- zircon-type ScAsO4 (I41/amd, no. 141), Sc vacancy hopping, ion charge: 3, path: the easiest: HSE06 on a learned potential's paths diffusion barrier 1.83 eV
- Eu2AuGe3 (Fmmm, no. 69), (001) slab, terminated by AuGe over 2 Ge: r2SCAN WF 4.79 eV
- AgCuIn2S4 (I-4, no. 82), (101) slab, terminated by Cu over S, from the bulk band edges: HSE06 ionization potential (IP) 6.13 eV
- Cu2CdGeSe4 (Pmn21, no. 31), interstitial H atom, under the most favorable growth conditions for the defect: r²SCAN with HSE06 band edges energy of formation for net charge +1 with the electron chemical potential at the VBM 1.08 eV, energy of formation for net charge -1 with the electron chemical potential at the VBM 2.64 eV
- Sr3AlP3 (Cmce, no. 64), substitutional Li impurity at the Sr site, 8f lattice site located at 0, 0.17, 0.15: DD-RSH-CAM (remark: further charges may be stable) ε(-1/0) − E_v 0.36 eV, E_c − ε(-1/0) 1.65 eV
- SrCaMn2O6 (Pmc21, no. 26), (010) slab, terminated by 2 O over O: r²SCAN+U surface energy γ 1.35 J m-2
- Rb3SmP2S8 (P21, no. 4), (001) slab, terminated by Rb over S, from the bulk band edges: r²SCAN+rVV10 (remark: 4f levels left out) E_vac − E_CBM 2.29 eV
- A-La2O3, native O interstitial adjacent to a substitutional Al impurity at the La site: HSE06 total magnetization for charge state q = +1 1 μ_B, total magnetization for charge state q = 0 0 μ_B, total magnetization for charge state q = -2 0 μ_B
- strontianite (SrCO3) (Pnma, no. 62), O-site vacancy, 8d (0.09, 0.03, 0.82), at the defect's most favourable chemical potentials: r²SCAN with HSE06 band edges formation energy with the Fermi level at midgap 1.67 eV
- MnFeGa (I4mm, no. 107), (110) slab, terminated by MnFeGa over MnFeGa: r2SCAN isotropic part of the surface stress tensor (positive for tension) 1.7 N/m
- C14H16N2O8Zn (P-1, no. 2), (010) slab, terminated by O over 2 H, half a layer of H, O and CH, from the bulk band edges: r²SCAN+rVV10 ionization potential (IP) 6.57 eV
- LaScTeO6 (P-31c), (10-10) surface, ending in Sc (out of ScTe) over 2 O, 2 O, Te (out of ScTe) and 2 O, from the bulk band edges: HSE06 ionization potential (IP) 6.89 eV
- SrSnF6 (Fm-3m, no. 225), substitutional Sb impurity at the Sn site: HSE06 ε(0/+1) − E_v 5.61 eV, E_c − ε(0/+1) 2.48 eV, ε(-1/0) − E_v 5.91 eV, E_c − ε(-1/0) 2.19 eV
- Zr3CoNiPdAl3 (P-6, no. 174), (11-20) slab, terminated by 2 Al over CoNiPd: r2SCAN WF 4.10 eV
- dolomite-type BaTi(BO3)2 (R-3), Si on B's site, in the growth that favours it most: r²SCAN with HSE06 band edges (remark: further charges may be stable; The perfect crystal gains by a distortion that a defect or a carrier set off in another calculation, so it is probably unstable at 0 K, and these numbers are for the undistorted form) formation energy with the Fermi level at midgap 0.09 eV
- B2 LuCd, (111) slab, terminated by half a layer of Cd over Lu: r2SCAN displacement of surface cadmium atoms away from the middle of the slab -0.22 Å
- Hg2(AsO4)F (C2/c, no. 15), O-site vacancy, 8f lattice site located at 0.14, 0.3, 0.36: r²SCAN with HSE06 band edges (remark: further charges may be stable) ε(0/+2) − E_v 1.35 eV, E_c − ε(0/+2) 0.85 eV
- Mn4CoAl5 (P4/mmm, no. 123), (100) slab, terminated by 5 Al over Mn4Co and, on the other side, terminated by Mn4Co over 5 Al: r2SCAN averaged surface energy E_surf 2.02 J m-2, mean tensile surface stress τ (in-plane average) 1.4 N/m
- ZnMnSi2O6 (C2/c, no. 15), (010) slab, terminated by Zn (out of ZnO2) over 2 O (out of ZnO2) and Mn: r²SCAN+U surface energy γ 0.87 J m-2
- wurtsalt ZnZrN2 (P3m1, no. 156), substitutional Co impurity at the Zr site: r²SCAN with HSE06 band edges full width at half maximum of the emission band at 300 K for electron capture at charge -1 0.46 eV
- Sr4RhTaO8 (Cmmm, no. 65), Rh-site vacancy, under the most favorable growth conditions for the defect: r²SCAN with HSE06 band edges (remark: further charges may be stable) formation energy with the Fermi level at midgap 0.34 eV
- YAlGeO5 (Pbam, no. 55), (100) slab, terminated by half a layer of Al2O2 over 2 O: r2SCAN surface energy γ 1.89 J m-2
- half-Heusler TaPtGa, substitutional Si impurity at the Ga site: r²SCAN with HSE06 band edges (remark: further charges may be stable) ε(0/+1) − E_v 1.62 eV, E_c − ε(0/+1) 0.01 eV
- Li4NpO5 (I4/m, no. 87), (110) slab, terminated by Li over O and Li: r2SCAN surface energy γ 0.59 J m-2